First-principles data

We ran binary-encounter-Bethe (BEB) theory on Hartree-Fock orbitals with an ωB97M-V threshold on gaseous Ni(CO)2(PMe3) (name: dicarbonyl(trimethylphosphine)nickel) (remark: not checked against measurements; its ionization threshold is unsure) and found that its total EI cross section (10 eV) is 0.455 Å², its total EI cross section (12 eV) is 0.919 Å² and its total EI cross section (15 eV) is 1.98 Å². We ran HISS on an O vacancy plus added NH near the interface between amorphous HfO<sub>2</sub> and the amorphous In<sub>2</sub>O<sub>3</sub> beneath it (depth in a-In<sub>2</sub>O<sub>3</sub> = 0.6 Å, relative to interface 1) (remark: one site in one model; shallow levels aren't counted; the passivant doesn't stay bonded at the defect; the defect moves or rebonds away from this site; includes a wider rearrangement of the stack; a more oxidized form may be more stable) and found that its stable charge state at the a-In<sub>2</sub>O<sub>3</sub> VBM is 6 e. We ran PBEsol on r²SCAN geometries on an extra Ga atom in silicon-rich hydrogenated amorphous silicon nitride (SiN:H) with 13% H (charge 0, mean over cells' lowest sites) (remark: not checked against measurements; the glass is a bond-switching model) and found that its solution energy referenced to bulk Ga is 1.67 eV and its solution energy relative to an isolated Ga atom is -1.39 eV. When a suspended (112)-oriented film, 1.09 nm in thickness, of NbP (niobium monophosphide) in I4<sub>1</sub>md (non-symmetric slab, 10 layers of atoms, niobium-terminated upper face decorated with ordered chlorine adatoms at an areal density of 3.4 nm⁻²) is calculated with r2SCAN (remark: magnetic here, unlike the bulk, perhaps spuriously; functionals differ widely on its moments), the N(E<sub>F</sub>) per atom of the conductor is 0.448 states/(eV atom).